Simulation summary

Compound	Symmetry	Case	Method	Result	experiment
Pb3S2Se	C2/m, No. 12	-	DFT-PBE	energy of formation -0.6 eV per atom	-
ilmenite-type LiNbO3	R-3	-	hybrid DFT (HSE06)	calculated band gap 5.5 eV	LiNbO3 (R3c): optical gap 3.7 eV (298 K)
Cd2In2O5	P-3m1, No. 164	isolated sheet, 2-layer slab	HSE06@PBE	calculated smallest direct gap 1.839 eV	-
B1 burnt lime	-	-	DFT-PBE	calculated smallest direct gap 4.019 eV	smallest direct gap 6.88 eV (NaCl type, single crystal, 2 K, direct gap at X point)